formula; symmetry; system; measured; functional; remark; result
HfZrBeGe₃Se; Cmcm; -; -; r2SCAN; -; ΔEf -0.5 eV/atom
NbV2Si; P42/mmc; (211) surface; -; r2SCAN; -; work function 3.9 eV
CdSn₃Se₇; R-3; -; -; r²SCAN+rVV10; -; ΔEf -0.5 eV/atom
CdSiAs₂; Pna2₁; -; -; HSE06 with spin-orbit coupling; -; "difference between the direct and fundamental band gaps (HSE06+SOC) 0.00 eV; HSE06 band gap reduction due to spin-orbit coupling 0.06 eV"
GePBr; Pnma; -; -; r2SCAN; -; total magnetic moment per atom 0.0 Bohr magnetons per atom
BaSrCaH₄Br₂; P4/nmm; -; -; r2SCAN; -; total magnetic moment per atom 0.0 Bohr magnetons per atom
HgTiTe2; P63/mmc; -; -; r2SCAN; -; ΔEf -0.6 eV/atom
ThRuC2; P41; (113) surface; -; r2SCAN; -; surface energy σ 1.6 J/m²
Pb₄GeS₅; P1; spin-unpolarized; -; r2SCAN; -; ΔEf -0.6 eV/atom
La₅LuYSc₃Al₅SiO₂₃N; C2; -; -; HSE06; -; ΔEf -3.4 eV/atom
Mg₂ZnBeSe₄; I-4; -; -; r2SCAN; -; bulk elastic modulus 60 GPa
Tl₂Ba₅Mn₅(SO₄)₁₂; P1; -; -; r²SCAN+U; -; "shear modulus μ 24 GPa; tensile modulus 58 GPa"
Zn₁₆Sn₈Si₈P₃₁H; P1; -; -; r2SCAN; -; total magnetic moment per atom 0.0 Bohr magnetons per atom
TeSe; P1; -; -; r²SCAN+rVV10; -; volume per atom 30 Å3/atom
Rb7Ga(BF4)Br7; R3m; -; -; r²SCAN+rVV10; -; total magnetic moment per atom 0.0 Bohr magnetons per atom
Fe₁₅Co₁₂Cu₂Ga₃; R-3m; -; -; r2SCAN; -; "maximum magnetic moment on an individual atom 3.08 Bohr magnetons; magnetisation μ0M 2.05 T; absolute value of the spin polarization at EF 51 %; energy of the lowest non-ferromagnetic order relative to the ferromagnetic state 39 meV per magnetic atom"
NaCaMgZrCo₃Si₃; P4/nmm; -; -; r2SCAN; -; "surface energy weighted by Wulff facet area fractions 0.52 J/m²; Wulff area fraction of the main facet family 77 %; flatness of the minimum-surface-energy crystal shape 6.61; Wulff shape elongation 1; sphericity (Wulff construction) 0.55; formation energy of a 5 nm nanoparticle -0.369 eV/atom"
MgMoO₃; P-1; -; -; r²SCANh; -; "calculated lowest direct bandgap 0.91 eV; calculated SOC-corrected band gap 0.90 eV; D_calc 5.41 g/cm3; decomposition energy (negative if stable) 118 meV per atom"
Zn₃(AsO₄)₂; P2₁/c; -; -; r2SCAN; -; bulk elastic modulus 74 GPa
Sc₇VO₁₂(111); C2/c; -; -; PET-MAD; -; MLIP molecular adsorption energy of H₂ (MLIP-relaxed structures) -0.16 eV
Cs₃Sc₆O₄N₄; P2₁/m; -; -; r²SCAN+rVV10; -; total magnetic moment per atom 0.0 Bohr magnetons per atom
CaC₂-III; -; -; -; r2SCAN; -; "electron DOS mass 0.99 m0; valence-band DOS effective mass 7.37 m0; smallest vertical gap to the next band up among states near the conduction band edge 2.09 eV; electron effective mass in the lightest direction 0.39 m0; maximum directional electron effective mass 0.64 m0; splitting between the spin-up and spin-down conduction band minima 0.00 eV"
MgGa2SiN4; Pmn21; -; -; HSE06; -; "calculated lowest direct bandgap 4.53 eV; calculated SOC-corrected band gap 4.45 eV"
Hf₂IrN₂; I4/mmm; neutral Va_N defect, N-rich chemical potentials; -; r2SCAN; -; defect formation energy 3.5 eV
CsNbWN₄; R-3m; -; -; r²SCAN+rVV10; -; volume per atom 22 Å3/atom
Ni₉SiTe₂(001); P4mm; slab: large; -; r2SCAN; -; "r²SCAN ΔE_ads(H) -0.09 eV; DFT-r2SCAN CO adsorption energy -0.04 eV; difference in adsorption energy (H minus CO) at the r2SCAN level -0.06 eV"
GeTa2O6; C2/c; -; -; r²SCANh; -; ΔEf -2.7 eV/atom
AgInTe₂; I-42d; -; formation enthalpy = -123 kJ/mol; r²SCAN+rVV10; -; ΔEf -0.3 eV/atom
Ti₇Nb₃MoB₁₂C₅; R3m; -; -; r2SCAN; -; ΔEf -0.9 eV/atom
CaMnB₂O₆; C2/c; -; -; r2SCAN; -; bulk elastic modulus 208 GPa
CsRbWMo₂Tc₃Sb₃Se₃; P2₁/m; -; -; HSEsol; -; ΔEf -0.5 eV/atom
LaPrSn₆; P4/mmm; -; -; r2SCAN; 4f moments left out; total magnetic moment per atom 0.0 Bohr magnetons per atom